At the r2SCAN level, PrMg2PdPb (space group I4/mmm) shows a density of 7.14 g/cm³, a ΔE vs. competing phases of 6 meV per atom and a total density of states (TDOS) at EF of 0.45 per eV per atom. According to PBE, NaI4Br5 (space group I-4) has a density of 2.23 g/cm³, a ΔE vs. competing phases of 48 meV per atom and a cohesive energy of 1.66 eV/atom. At the optB86b-vdW level, Ta3Te2Se4 (space group P3m1) shows a density of 8.74 g/cm³ and a total density of states (TDOS) at EF of 1.078 per eV per atom. At the r²SCAN+U level, Cr3O4 (space group P-1) shows a density of 4.79 g/cm³ and a ΔE vs. competing phases of 67 meV per atom.